Calculated properties

formula & system & theory & remark & result \\
\hline
uncovered (111) face of CoSi2 with a terminal silicon–cobalt–silicon trilayer & O atom (bonded to C, and to Si of the surface) of intact adsorbed CF3COOH, coverage 0.91 per nm² & r²SCAN+rVV10 & at best metastable, as a reacted form is lower & d_O-C 1.36 Å; O–Si bond length to the surface 1.73 Å; vertical position with respect to the top non-H surface atom prior to adsorption 1.4 Å \\
amorphous In-Ga oxide (In:Ga = 1:1) & O atom (neighbours Ga at 1.90 Å (which has 4 O), Ga at 1.96 Å (4 O), In at 2.27 Å (5 O), In at 2.32 Å (5 O); 2.5 Å from the defect) at an O vacancy (charge +2; the missing O was bonded to 1 In and 2 Ga; nearest metals In at 2.1 Å, Ga at 2.2 Å, Ga at 2.3 Å, Ga at 2.7 Å and Ga at 3.2 Å), 1 eV broadening, energy scale calibrated to ZnO's measured peak & r²SCAN with a full core hole & not checked against measurements; a learned potential made the glass; includes a lasting rearrangement of the glass & O K-edge XAS peak cross-section (1st of 2 peaks) 1.17 Mb; peak absorption cross section at the oxygen K edge (2nd peak out of 2) 0.86 Mb \\